First-principles data

[PBE] niobium(IV) carbide [F-43m]: formation energy = -0.04 eV per atom [expt.: NbC (cubic, Fm-3m): formation enthalpy -33.6 kcal/mol]
[PBEsol] SbTe [P-3m1], (10-10) surface plane, d_slab = 5.0 Å: electron affinity = 4.34 eV
[PBE] antifluorite dimagnesium germanide: cell length a = 6.413 Å, ρ = 3.053 g cm⁻³, ⟨dNN⟩ = 2.777 Å, average bond length from Ge to its 8 closest atoms = 2.777 Å [expt.: a = 6.378 Å, density 3.08 g/cm³ (antifluorite)]
[MACE-MPA-0 (machine-learned potential)] AgCu2Sn [P2_1/m], (010) surface plane, d_slab = 6.7 Å: surface energy σ = 0.67 J/m^2
[PBE] GeSi2N4 [Pm], O substitutional on N (ON) (site 5 of 8), substitution level 1/16: cell length a = 7.820 Å, unit-cell edge length b = 2.982 Å, unit cell dimension c = 7.876 Å, mean distance between the dopant and its 3 nearest neighbours = 1.886 Å, volume change per atom = 1.315 %
[HSEsol] Cd5S2Se2Te [I-4m2], (100) surface plane, d_slab = 6.5 Å: E_vac − E_VBM = 5.88 eV
[PBE] Ga3AsSb2 [P3m1], neutral As-on-Sb antisite defect (AsSb) (site 1 of 2), 24-atom supercell under +3% (0001) biaxial strain ({111} of the parent cubic lattice) (remark: doubtful): average DOS within approximately ±0.4 eV of the Fermi level = 0.045 states/eV per atom
[EAM (force field)] L12 PtAu3 [Pm-3m]: shear modulus (VRH average) = 9.81 GPa, Hill-averaged Young's modulus = 28.76 GPa, mixing energy relative to Au and Pt in the Fm-3m structure = 24.44 meV/atom, Poisson's ratio νH in the Hill approximation = 0.466, longitudinal wave velocity of the polycrystalline aggregate = 2.857 km s⁻¹, speed of sound (shear waves, polycrystal) = 0.720 km s⁻¹
[PBEsol] Ag2HgSiTe4 [I-42m], (100) surface plane, d_slab = 12.6 Å: surface energy σ = 0.39 J/m^2
[PET-MAD-S 1.6 (machine-learned potential)] Au3PS3 [R3c]: average volume per atom = 21.9 Å³ per atom
[LDA] CdHgIr2O6 [Amm2] (remark: doubtful: it includes the strain energy of another functional's geometry): excess enthalpy over a mechanical mixture of Cmcm CdIrO3 and Cmcm HgIrO3 = -3.177 meV/atom
[r2SCAN] W3MoS2Se6 [P3m1], I substituting for S (next to 3 Mo), 1 in 6 (remark: doubtful: the moment doesn't fit the electron count, so bands are partly filled on this k-mesh): computed max. energy gap near EF = 0.554 eV, computed occupied-unoccupied gap = 0.000 eV
[SevenNet-l3i5 (machine-learned potential)] ordered Si2.5Ge1.5C [C2], neutral missing Si atom (VSi) (site 1 of 3), 30-atom host supercell, chemical potentials taken from the elemental phases: defect formation energy = 1.96 eV
[vdW-DF-cx] BiSb3S2Te4 [Cm]: computed occupied-unoccupied gap = 0.064 eV
[PBEsol] geikielite (MgTiO3) [R-3], (11-20) surface, 7.6 Å film (remark: doubtful: it includes the strain energy of another functional's geometry): surface energy σ = 1.52 J/m^2
[RPBE] Nb2Se3 [P21/m]: average DOS within approximately ±0.2 eV of the Fermi level = 0.495 states/eV per atom
[PBE+D3] CeCu2SiGe [I4mm] (remark: doubtful): average DOS within approximately ±0.2 eV of the Fermi level = 1.060 states/eV per atom, electron spin polarization in an energy window around EF = 49.22 %
[PBEsol] Y2CH2 [P-3m1]: formation energy = -0.61 eV per atom
[r²SCAN+rVV10] ordered W0.5Mo0.5Se2 [C2/m], neutral Mo-on-W antisite defect (MoW), 24-atom host supercell, chemical potentials taken from the elemental phases: defect formation energy = -0.43 eV
[PBE] In2GaAlO4 [P-3m1]: computed occupied-unoccupied gap = 0.000 eV
[PBE] rhombohedral bismuth iron oxide [R3c], neutral missing Fe atom (VFe), simulation box of 30 atoms: mean outward displacement of first-shell atoms from the defect site = 0.239 Å, largest atomic shift in the host crystal = 0.288 Å
[r2SCAN] beta-Ga2O3 [C2/m], (001) surface, 22.3 Å film: E_vac − E_VBM = 7.06 eV
[SCAN] zinc-blende boron monophosphide [F-43m], S substitutional on P (SP), substitution level 1/27 (remark: doubtful: it includes the strain energy of another functional's geometry): substitution energy = 1.79 eV
[r²SCAN+D3(BJ)] 2H-tungsten(IV) sulfide [P6_3/mmc], neutral missing W atom (VW), simulation box of 24 atoms: mean outward displacement of first-shell atoms from the defect site = 0.019 Å, largest atomic shift in the host crystal = 0.095 Å
[PBE] zirconium oxide, slab model of the (101) surface, about 15 Å thick, with sulfur in place of the outermost oxygen: E_vac − E_VBM = 7.24 eV
[HSE06+D3(BJ)-ATM] 2H-aluminium nitride, (10-10) surface plane, d_slab = 10.8 Å: electron affinity = 2.49 eV [expt.: AlN (wurtzite, P63mc): electron affinity 1.9 eV (298 K)]
[PBEsol] CoNi2 [C2/m], (100) surface plane, d_slab = 6.0 Å: work function = 5.16 eV
[LDA] ordered MoSe1.75Te0.25 [P3m1], neutral missing Mo atom (VMo) (site 1 of 4), 48-atom host supercell, chemical potentials taken from the elemental phases (remark: doubtful: it includes the strain energy of another functional's geometry): defect formation energy = 3.59 eV
[PET-OMat-S (machine-learned potential)] RuCoCuAl3 [Amm2]: shear modulus (VRH average) = 69.27 GPa, Hill-averaged Young's modulus = 181.5 GPa
[optB88-vdW] ordered Hf0.5Ti0.5O2 [I4_1/a]: average volume per atom = 10.8 Å³ per atom
[PBEsol] Ge3C [P3m1], (11-20) surface, 5.4 Å film: work function = 4.84 eV
[SCAN] HfRhSi [P-62m]: average DOS within approximately ±0.4 eV of the Fermi level = 0.483 states/eV per atom